formula & symmetry & system & observed & functional & remark & result \\
\hline
orthorhombic ordered Sn$_{0.5}$Si$_{0.5}$ & Pmma & Pmm2 order with 50% unlike pairs & - & GFN1-xTB (tight binding) & - & total-energy difference E − E(ordered Pmma) 0.000 meV atom⁻¹ \\
rock-salt zirconium nitride & - & -3% biaxial strain in the (001) plane & - & MACE-MPA-0 (machine-learned potential) & - & frequency of the lowest Γ-point optical mode (negative values denote imaginary frequencies) 398.5 cm-1 \\
rhombohedral Sr2LaRuO6 & R-3 & biaxial ε_∥ = +3%, (11-20) plane & - & vdW-DF & - & largest local magnetic moment (spin contribution) 1.952 μB \\
rhombohedral CdSiN$_2$ & R3m & - & - & DFT (PBEsol) & - & frequency of the lowest Γ-point optical mode (negative values denote imaginary frequencies) 115.0 cm-1 \\
rhombohedral Cd$_3$ZnS$_3$Se & R3m & - & - & PET-OMAD-S (machine-learned potential) & - & frequency of the lowest Γ-point optical mode (negative values denote imaginary frequencies) 48.80 cm-1 \\
MoSSe & - & sheet & - & HSE06 hybrid DFT & - & calculated lowest direct bandgap 2.301 eV \\
CsCl-type ruthenium monosilicide & - & - & density = 8.5 g/cm³ (β, B2), a = 2.909 Å (CsCl type) & DFT (PBEsol) & - & mass per unit volume 8.660 g cm⁻³; mean NN distance 2.524 Å; cell parameter a 2.915 Å; closest interatomic contact involving ruthenium 2.524 Å \\
tetragonal WIrO$_6$ & P4/mmm & -0.5% biaxial strain in the (100) plane & - & DFT (PBE) & - & electronic DOS in a window of about ±0.2 eV centered on the Fermi energy 0.397 states/eV per atom; strain energy 0.906 meV atom⁻¹; direction-averaged in-plane stress σ$_{ip}$ (positive for tension) -2.021 GPa \\
MoP & P-6m2 & at 5 GPa & - & DFT-LDA & - & electronic DOS in a window of about ±0.2 eV centered on the Fermi energy 0.358 states/eV per atom; average electron speed at the Fermi level 6.659 10⁵ m/s \\
orthorhombic ordered InSe$_{0.5}$S$_{0.5}$ & Pmn2$_1$ & at 2 GPa & - & HSE06@PBE & - & calculated band gap E$_g$ 1.14 eV \\
tetragonal ordered Mg$_{0.5}$Hg$_{0.5}$S & P-4m2 & - & - & PBEsol+D3(BJ) & without LO-TO splitting & highest phonon wavenumber at q = 0 (without LO–TO splitting) 368 cm-1 \\
HgGeO3 & #155 & (0001) in-plane biaxial strain of -3%, no out-of-plane cell relaxation & - & LAK & - & calculated lowest direct bandgap 0.499 eV \\